Compound & Case & Method & Result \\
\hline
Nb_Mo in MoSi2(110) (tetragonal, Mo/Si termination, site depth 2.3 Å) & - & rev-vdW-DF2 & height of Nb relative to the top atomic plane of the clean surface -2.26 Å; Nb displacement from the ideal lattice site 0.05 Å; closest niobium–silicon contact distance 2.63 Å; closest niobium–molybdenum contact distance 3.17 Å; Bader net atomic charge Q(Nb) 0.71 e; maximum host-atom displacement 0.08 Å \\
Nb in place of one Ti atom 4.6 Å below the Si/Ti-terminated C54-TiSi2(131) surface & axes a < b < c & rev-vdW-DF2 & height of Nb relative to the top atomic plane of the clean surface -4.58 Å; Nb displacement from the ideal lattice site 0.01 Å; closest niobium–silicon contact distance 2.57 Å; closest niobium–titanium contact distance 3.20 Å; Bader net atomic charge Q(Nb) 0.71 e; maximum host-atom displacement 0.06 Å \\